ωB97M-V/C-PCM//B3LYP-D4 gives the aqueous cleavage of the Al-O bond of AlCl2(H2O)-OAl(OH)2(H2O) (a cluster model of Al2O3) by HF2⁻ (3 further explicit waters, etchant at 1 mol/L, a path on which the metal first binds the new group) (remark: this method missed its lab check; includes the metal's uptake of water; the metal may hold too few waters; forms with a further bridge, which can be much lower, were left out) a Gibbs energy of the reactant complex relative to the separated reactants (25 °C) of -59.3 kJ/mol, a Gibbs energy of the first transition state relative to the separated reactants (Al-F forms and H transfer, 25 °C) of -34.3 kJ/mol, a Gibbs energy of the first intermediate relative to the separated reactants (with the bond whole and a new group other than water on the metal, 25 °C) of -92.8 kJ/mol, a Gibbs energy of the second transition state relative to the separated reactants (Al-F forms and H transfer, 25 °C) of -50.7 kJ/mol, a Gibbs energy of the second intermediate relative to the separated reactants (with the bond whole and a new group other than water on the metal, 25 °C) of -115.5 kJ/mol and a Gibbs energy of the third transition state relative to the separated reactants (Al-O breaks, 25 °C) of -72.6 kJ/mol.
CCSD(T)//ωB97X-D3(BJ) predicts that the gas-phase ion-pair formation e⁻ + RuCpH(CO) → RuCp(CO)⁺ + H⁻ + e⁻ (remark: not checked against measurements; some of this molecule's thresholds have a large triples correction) has a thermochemical threshold energy at 0 K of 8.71 eV.
rev-vdW-DF2 predicts that the band of the symmetric C-H stretch of CH3 bonded to Si (2 modes per cell) at the reacting site after the step O-H* + O-SiMe2(NMe2)* → (O)2SiMe2* + HNMe2 (earlier: SiMe2(NMe2)2 binds at O-H and loses NMe2 as HNMe2) on OH-terminated α-Al2O3(0001) with 15.3 bridging OH nm⁻² (cell area 1.4 nm²) (remark: the product may have lower forms) has a mean length of the stretching bonds of 1.103 Å.
LAK on r²SCAN geometries gives 1.56 at.% Zn-substituted Ge (Fd-3m, impurity density 6.8×10²⁰ cm⁻³) (periodically repeated neutral dopants, lattice constants fixed at the undoped r2SCAN values, no SOC, L-point conduction band edge) (remark: not checked against measurements) a Fermi level below the valence band edge (undoped host with as many holes in rigid bands) of 0.486 eV and a density of states at the Fermi level (undoped host with as many holes in rigid bands) of 4.9e+21 per eV per cm³.
LC-ωPBE-D3(BJ)/SMD//B3LYP-D4 predicts that the aqueous cleavage of the Hf-N bond of Hf(NH2)3-NHHf(NH2)3 (a cluster model of a nitrogen-rich nitride of Hf) by HF2⁻ (plus 3 explicit H2O, etchant conc. 1 M, route beginning with attachment of the incoming group to the metal) (remark: this method missed its lab check; the change with temperature is unreliable; the metal has fewer neighbors than in many solids, so may react far more easily than its film; the metal may hold too few waters; ωB97M-V's barriers on metals are below measured ones; forms with a further bridge, which can be much lower, were left out) has a log10 of the Eyring rate per bond in s⁻¹ (80 °C, 1 mol/L of etchant) of 6.3.
transition-state theory on rev-vdW-DF2//r²SCAN+rVV10 gives the reaction O-Ta(NtBu)(NEt2)2* + H2O → O-Ta(NtBu)(NEt2)(OH)* + HNEt2 (co-reactant's ligand exchange; following O-H* + Ta(NtBu)(NEt2)3 → O-Ta(NtBu)(NEt2)2* + HNEt2; the grafted Ta is bonded to one O of the surface) on amorphous Ta2O5 with 4.7 OH per nm² (1.27 nm² cell) (remark: r2SCAN+rVV10 missed its lab check on barriers; one patch of a glass that a learned potential made; the starting surface has a lower form) a log10 of the rate of crossing the barrier in s⁻¹ (from the gas at 1 Torr, per free site, 400 °C) of 4.7, a log10 of the rate constant of crossing the barrier in s⁻¹ (from the adsorbed state, 100 °C) of 10.0, a log10 of the rate constant of crossing the barrier in s⁻¹ (from the adsorbed state, 200 °C) of 10.6, a log10 of the rate constant of crossing the barrier in s⁻¹ (from the adsorbed state, 300 °C) of 11.0 and a log10 of the rate constant of crossing the barrier in s⁻¹ (from the adsorbed state, 400 °C) of 11.3.
r²SCAN molecular dynamics gives the recoil ejection of Cl from the surface of 2×1 reconstructed Si0.5Ge0.5(100) surface, each dimer atom bearing one H, with Cl substituted for H at a density of 1.6 per square nanometre (single trajectory, topmost Cl bonded to 1 surface Si atom and given 4.993 eV of kinetic energy along the outward normal, 1.22 nm² supercell, T = 0 K) a force pulling the Cl back (at 10.19 fs) of 2.50 eV/Å, a force pulling the Cl back (at 22.5 fs) of 2.24 eV/Å, a force pulling the Cl back (at 35.7 fs) of 1.80 eV/Å, a force pulling the Cl back (at 53.3 fs) of 1.12 eV/Å and a force pulling the Cl back (at 77.5 fs) of 0.42 eV/Å.
r²SCAN on PBEsol geometries predicts that amorphous PtAl2 (melt-quenched) (remark: a learned potential made the glass) has a rough share of the projected density of states at the Fermi level (on Pt) of 71 % and a rough share of the projected density of states at the Fermi level (on Al) of 29 %.
r²SCAN+rVV10 predicts that the reaction Al* + 3 F* + CH3CN(g) → Al vacancy + AlF3(CH3CN)(g) at a top Al atom (originally bonded to 6 F) on α-AlF3(01-12), six-coordinated site (1.92 nm² surface cell) (remark: not checked against measurements) has an overall reaction energy per atom removed of 4.26 eV.
LAK on r²SCAN geometries predicts that an O atom (bonded to 2 Ga and 1 Zn; 3.38 Å from the defect) at an O vacancy (charge +2; the missing O was bonded to 2 Ga and 1 Zn; nearest metals Zn at 1.8 Å, Ga at 2.0 Å, Ga at 2.4 Å, Ga at 3.0 Å and Zn at 3.2 Å) in non-crystalline Ga-Zn oxide of metal composition Ga:Zn = 1:1 (remark: such values missed their lab check; a learned potential made the glass) has a quadrupole coupling C_Q of ¹⁷O of 5.37 MHz.
PBEsol on HSE06 geometries predicts that W on In's site next to a vacancy of Zn in InGaZnO4 (P2/m) (Ga and Zn ordered in rows, charge 0, spin 1/2, on the In site with 6 O at a mean 2.19 Å, about C1 symmetry, nucleus: W with 7 O at 1.87 to 2.60 Å, part of the defect and with the most spin) (remark: transition-metal guests' couplings missed their lab check; sensitive to the k-mesh; the orbital term is left out, and may be large; the isotropic part lacks core polarization) has an axial ¹⁸³W hyperfine coupling b (A∥ = a + 2b) of -28.0 MHz.
r²SCAN + T-matrix and Boltzmann transport predicts that a Zr-for-Mg substitution (ZrMg) in MgO (net charge: +1, unpaired electrons: 1, free-carrier scattering omitted) (remark: this method missed its lab check on dopants that give free carriers; the defect's scattering is probably a little low; leaves out scattering by the defect's spin or reorientation) has a threshold defect concentration (lowering the lattice thermal conductivity at 300 K by 10%) of 2.2e+19 cm⁻³ and a threshold defect concentration (lowering the lattice thermal conductivity at 300 K by 50%) of 3.5e+20 cm⁻³.
r²SCAN with semicore states gives an O atom (bonded to 3 Ga at 1.87 to 1.88 Å) in non-crystalline Ga-Zn oxide of metal composition Ga:Zn = 2:1 (melt-quench model no. 3, without defects) (remark: such values missed their lab check; a learned potential made the glass) a quadrupole coupling C_Q of ¹⁷O of 5.19 MHz.
one-shot HSE06 on r²SCAN+rVV10 orbitals and geometries gives a wurtzite GaN (11-20) slab model (space group P63mc, 10 cation layers, no substrate) (surface loading of 3 H2O for every 29 Å² of each face) (remark: not checked against measurements; sensitive to the arrangement of H; the k-mesh can miss a band edge) an ionisation energy (mean of both faces) of 6.37 eV and an electron affinity (mean of both faces) of 2.79 eV.
ωB97M-V//ωB97X-D3(BJ) predicts that the gas-phase dissociation Ti(tBu)(OMe)3⁻ → Ti(OMe)3⁻ + tBu (remark: not checked against measurements) has a dissociation energy at 0 K of 2.35 eV.
r²SCAN+rVV10 predicts that Ti(NMe2)4 adsorbed on bare Pt(111) (coverage 0.94 per nm², intact) (remark: the program warned about an electronic state) has a net Bader charge on the adsorbate of 0.55 e and a work function change on adsorption of -2.39 eV.
r²SCAN on HSE06 geometries gives an Al-for-Zr substitution next to an Al-for-Zr substitution (AlZr–AlZr) in baddeleyite (ZrO2) (charge -1, spin 1/2, about C1 symmetry, nucleus: Zr with 7 O at 2.09 to 2.25 Å, 4.0 Å from the atom with the most spin) (remark: this charge is never the stable one; the isotropic part lacks core polarization; in a test radical the isotropic part was over 25% off the all-electron value) an axial ⁹¹Zr hyperfine coupling b (A∥ = a + 2b) of -0.81 MHz.
ωB97M-V/C-PCM//B3LYP-D4 gives Ge–O bond cleavage in Ge(OH)3-OGe(OH)3 (a cluster model of GeO2) by HF2⁻ in aqueous solution (2 additional explicit water molecules, 1 M etchant, associative mechanism) (remark: this method missed its lab check) a Gibbs energy barrier at 25 °C (largest rise from the reactants or any minimum reached first) of 18.5 kJ/mol and a log10 of the Eyring rate per bond in s⁻¹ (25 °C, 1 mol/L of etchant) of 9.6.
r2SCAN predicts that a Pt2Si(001) slab (I4/mmm, no. 139) (stepped cleavage, 17.9 Å slab model with lateral cell dimensions of 5.58 × 5.58 Å) has a work function of 4.99 eV. Experimentally, Pt2Si (I4/mmm) has a work function of 5.6 eV (approximate mid-value of reported values).
LC-ωPBE-D3(BJ)/SMD//B3LYP-D4 predicts that the aqueous oxidation of the Ge-Ge bond of GeH2(GeH3)-GeH3 (a cluster model of germanium) by HO2⁻ (6 further explicit waters, etchant at 1 mol/L, one-step oxidation) (remark: this method missed its lab check; ωB97M-V's barriers for Ge and SiGe are far above those from measured etch rates) has a Gibbs energy barrier at 25 °C (largest rise from the reactants or any minimum reached first) of 153.1 kJ/mol and a log10 of the Eyring rate per bond in s⁻¹ (25 °C, 1 mol/L of etchant) of -14.0.
r2SCAN predicts that Zn2SnO4 (P4122) with Ge/(Ge+Zn) = 3.12% (7.7×10²⁰ cm⁻³) (periodic array of neutral dopants, site beside 6 O, at the undoped r2SCAN lattice, second-lowest competing form, site symmetry 2) (remark: not checked against measurements) has an energy relative to the preferred form with site symmetry 2 of 0.28 eV, a mean nearest-neighbor distance of Ge of 2.210 Å, a shortest nearest-neighbor distance of Ge of 1.980 Å, a longest nearest-neighbor distance of Ge of 2.455 Å and a displacement of Ge from the lattice site of 0.09 Å.
HSE06 ΔSCF on r²SCAN geometries predicts that a Be-for-Al substitution next to a Zr-for-Al substitution (BeAl–ZrAl) in AlN (charge 0, atom: Zr with 5 N at 2.01 to 2.75 Å, part of the defect) (remark: such values missed their lab check, which had only other elements) has a core-level Zr 3d binding-energy shift (relative to Zr on Al's site at charge +1) of -0.62 eV.
r²SCAN-D4/SMD//B3LYP-D4 predicts that the aqueous cleavage of the Ti-N bond of Ti(OH)3-NHTi(OH)3 (a cluster model of the oxidised surface of a nitride of Ti) by oxalic acid (3 further explicit waters, etchant at 1 mol/L, a path on which the metal first binds the new group) (remark: this method missed its lab check; the metal has fewer neighbors than in many solids, so may react far more easily than its film; the metal may hold too few waters; ωB97M-V's barriers on metals are below measured ones; forms with a further bridge, which can be much lower, were left out) has a Gibbs energy barrier at 25 °C (largest rise from the reactants or any minimum reached first) of 33.8 kJ/mol and a log10 of the Eyring rate per bond in s⁻¹ (25 °C, 1 mol/L of etchant) of 6.9.
ωB97M-V//ωB97X-D3(BJ) predicts that the reactant complex of the gas-phase ligand exchange Rh(hfac)(CO)2 + AlH(CH3)2 → RhH(CO)2 + Al(hfac)(CH3)2 (singlet; hfac: hexafluoroacetylacetonate) (remark: not checked against measurements) has an enthalpy at 298 K relative to the separated reactants of -82.9 kJ/mol.
r²SCAN-D4//ωB97X-D3(BJ) predicts that the gas-phase ligand exchange ZnCl2 + Al(N(CH3)2)3 → Zn(N(CH3)2)Cl + Al(N(CH3)2)2Cl (remark: not checked against measurements) has a reaction enthalpy at 298 K of 28.5 kJ/mol.
r²SCAN-D4//ωB97X-D3(BJ) gives the gas-phase dissociative ionization e⁻ + W(CO)4(NCMe) → W(CO)3(NCMe)⁺ + CO + 2 e⁻ (NCMe: acetonitrile) (remark: not checked against measurements) a thermochemical threshold energy at 0 K of 9.15 eV.
detailed balance with unit sticking on rev-vdW-DF2 predicts that CH2NH on aluminum-terminated D0₂₃-structured ZrAl3(110) (remark: this method missed its lab check on binding energies) has a log10 of the desorption rate constant in s⁻¹ (200 °C) of -0.8, a log10 of the desorption rate constant in s⁻¹ (300 °C) of 2.4 and a log10 of the desorption rate constant in s⁻¹ (400 °C) of 4.7.
binary-encounter-Bethe (BEB) theory on G0W0 levels//ωB97X-D3(BJ) predicts that gaseous Mo(CO)5(thf) (name: pentacarbonyl(tetrahydrofuran)molybdenum) (remark: not checked against measurements) has an electron-impact ionization rate coefficient (Maxwellian electrons, kT = 2 eV) of 1.6e-15 m³/s, an electron-impact ionization rate coefficient (Maxwellian electrons, kT = 3 eV) of 9e-15 m³/s, an electron-impact ionization rate coefficient (Maxwellian electrons, kT = 5 eV) of 4.7e-14 m³/s and an electron-impact ionization rate coefficient (Maxwellian electrons, kT = 10 eV) of 2.3e-13 m³/s.
HSE06 predicts that wurtzite-structure Zn0.67Mg0.33O with 8.33% cation-site occupancy by scandium and 4.17% charge-compensating metal-site vacancies (zero pressure, one Zn26Mg16Sc4O48 SQS) (remark: this method missed its lab check) has a calculated band gap (counting any defect levels) of 3.18 eV.
r2SCAN gives an Ag-for-Zn substitution next to an Al-for-Zn substitution (AgZn–AlZn) in ZnO (charge +1, C1 symmetry, local vibrational mode: the 7th highest of 8, in a phonon gap) a share of the mode's kinetic energy (on the defect's Al) of 0.30, a share of the mode's kinetic energy (on an O 1.80 Å from the defect's Al, the higher in share of 2 such) of 0.15, a share of the mode's kinetic energy (on an O 1.80 Å from the defect's Al, the lower in share of 2 such) of 0.10, a share of the mode's kinetic energy (on a nearby Zn) of 0.07, a share of the mode's kinetic energy (on an O 1.79 Å from the defect's Al) of 0.06 and a share of the mode's kinetic energy (on an O 1.75 Å from the defect's Al) of 0.04.
DD-RSH-CAM gives a Sr-for-Mg substitution (SrMg) in MgAl2O4 spinel (Fd-3m, no. 227) (remark: a charge may not be stable; the host's gap may be too wide) a transition level above valence band (+2/+1) of 1.77 eV, a transition level below conduction band (+2/+1) of 7.47 eV, a transition level above valence band (+1/0) of 1.78 eV and a transition level below conduction band (+1/0) of 7.46 eV.
RPBE gives a 2-atom Bi cluster on Ag(111) (lowest form found, unreacted with the surface) (remark: the same calculation in r2SCAN+rVV10 missed its lab check) a binding energy per atom against isolated adatoms (positive if bound) of 0.22 eV, an energy to detach one atom as an isolated adatom of 0.43 eV and a binding energy per atom against free atoms (positive if bound) of 2.08 eV.